HoO₁₂Y₇ in I2₁2₁2₁, #24, (111)-oriented surface by DFT (r2SCAN) -> E_surf 1.1 J/m²
Ca₅Cu₂ in C2/c, #15, (100)-oriented surface by DFT (r2SCAN) -> E_surf 0.6 J/m²
HoMgSn in I4/mmm, #139, (110)-oriented surface by DFT (r2SCAN) -> E_surf 1.0 J/m²
Cu₂Te₃ in C2/m, #12, (113)-oriented surface by DFT (r2SCAN) (remark: perhaps lowered by a distortion) -> E_surf 0.2 J/m²